First-principles data

According to PBEsol, an isolated Co adatom on Cu(100) whose top layer contains Cr at a fraction of 1/4 (remark: the same calculation in r2SCAN+rVV10 missed its lab check on metal adatoms; the added element's arrangement is assumed) has an energy of adsorption from the free atom (negative for stable adsorption) of -4.044 eV.
At the RPBE level, a single Pt adatom on Ni(111) under 1.5% of biaxial compression (remark: the same calculation in r2SCAN+rVV10 missed its lab check on metal adatoms) shows an energy of adsorption from the free atom (negative for stable adsorption) of -4.083 eV.
At the r2SCAN+rVV10 level, a single B atom adsorbed on clean MgO(100) (remark: not checked against measurements) shows an energy of adsorption from the free atom (negative for stable adsorption) of -2.682 eV.
According to RPBE, a lone Ru adatom on Ru(0001) precovered with 0.25 ML of Cl (remark: the same calculation in r2SCAN+rVV10 missed its lab check on metal adatoms; the adatom is metastable, as it's lower once it enters or rearranges the surface; the added element's arrangement is assumed) has an energy of adsorption from the free atom (negative for stable adsorption) of -4.883 eV.
At the PBEsol level, an isolated W adatom on Rh(110) (remark: the same calculation in r2SCAN+rVV10 missed its lab check on metal adatoms; the adatom is metastable, as it's lower once it enters or rearranges the surface) shows an energy of adsorption from the free atom (negative for stable adsorption) of -8.263 eV.
According to RPBE, a single N adatom on Zr(0001) (remark: not checked against measurements; the adatom is metastable, as it's lower once it enters or rearranges the surface; the program warned about an electronic state; the slab's magnetism may be an artefact) has an energy of adsorption from the free atom (negative for stable adsorption) of -7.751 eV.
According to PBEsol, an isolated Co adatom on strained Al(111) (in-plane ε$_{xx}$ = ε$_{yy}$ = −3%) (remark: the same calculation in r2SCAN+rVV10 missed its lab check on metal adatoms; the adatom is metastable, as it's lower once it enters or rearranges the surface; functionals disagree on its spin) has an energy of adsorption from the free atom (negative for stable adsorption) of -4.197 eV.
At the PBEsol level, an isolated Co adatom on Mo(110) whose top layer contains Mn at a fraction of 1/4 (remark: the same calculation in r2SCAN+rVV10 missed its lab check on metal adatoms; the added element's arrangement is assumed) shows an energy of adsorption from the free atom (negative for stable adsorption) of -5.254 eV.
According to PBEsol, the Hf monomer on monolayer MoSe$_2$ (remark: the same calculation in r2SCAN+rVV10 missed its lab check on metal adatoms; the adatom is metastable, as it's lower once it enters or rearranges the surface; functionals disagree on its spin) has an energy of adsorption from the free atom (negative for stable adsorption) of -2.552 eV.
At the rev-vdW-DF2 level, a single Ga adatom on bare tetragonal W2N(001), of the β-Mo2N type (remark: the same calculation in r2SCAN+rVV10 missed its lab check on metal adatoms; the surface is metastable, as it has a lower form) shows an energy of adsorption from the free atom (negative for stable adsorption) of -3.689 eV.
According to rev-vdW-DF2, a single H atom adsorbed on clean TaC(100) (remark: not checked against measurements) has an energy of adsorption from the free atom (negative for stable adsorption) of -2.465 eV.
At the r2SCAN+rVV10 level, an isolated Bi adatom on Pd(100) (remark: this method missed its lab check on metal adatoms; the slab's magnetism may be an artefact) shows an energy of adsorption from the free atom (negative for stable adsorption) of -4.820 eV.
At the r2SCAN+rVV10 level, the Re adatom on single-layer 1T-SnS$_2$ (remark: this method missed its lab check on metal adatoms; a lower site may have been missed; the adatom is metastable, as it's lower once it enters or rearranges the surface; may depend on the cell and k-mesh) shows an energy of adsorption from the free atom (negative for stable adsorption) of -4.732 eV.
According to rev-vdW-DF2, a single Ni adatom on bare wurtzite ZnO(10-10) (remark: the same calculation in r2SCAN+rVV10 missed its lab check on metal adatoms; the adatom is metastable, as it's lower once it enters or rearranges the surface; the program warned about an electronic state) has an energy of adsorption from the free atom (negative for stable adsorption) of -2.536 eV.
According to HSE06+D3(BJ)//r2SCAN+rVV10, a single Ti atom adsorbed on clean InAs(110) (remark: the same calculation in r2SCAN+rVV10 missed its lab check on metal adatoms; the adatom is metastable, as it's lower once it enters or rearranges the surface; it lies within the top layers, so is no ordinary adatom; functionals disagree on its spin) has an energy of adsorption from the free atom (negative for stable adsorption) of -3.388 eV.
At the HSE06+D3(BJ)//r2SCAN+rVV10 level, the N monomer on monolayer WS$_2$ (remark: not checked against measurements; the adatom is metastable, as it's lower once it enters or rearranges the surface) shows an energy of adsorption from the free atom (negative for stable adsorption) of -0.901 eV.
According to r2SCAN+rVV10, an isolated Mg adatom on Ta(110) (remark: this method missed its lab check on metal adatoms) has an energy of adsorption from the free atom (negative for stable adsorption) of -2.382 eV.
At the RPBE level, an isolated Pb adatom on Pt(111) (remark: the same calculation in r2SCAN+rVV10 missed its lab check on metal adatoms) shows an energy of adsorption from the free atom (negative for stable adsorption) of -4.196 eV.
At the PBEsol level, the Ga adatom on single-layer 1T-ZrS$_2$ (remark: the same calculation in r2SCAN+rVV10 missed its lab check on metal adatoms) shows an energy of adsorption from the free atom (negative for stable adsorption) of -2.857 eV.
According to r2SCAN+rVV10, a single Zr atom adsorbed on clean ZrN(100) (remark: this method missed its lab check on metal adatoms; the program warned about an electronic state) has an energy of adsorption from the free atom (negative for stable adsorption) of -3.917 eV.
At the PBEsol level, B₁/h-BN monolayer (single adatom) (remark: not checked against measurements) shows an energy of adsorption from the free atom (negative for stable adsorption) of -0.947 eV.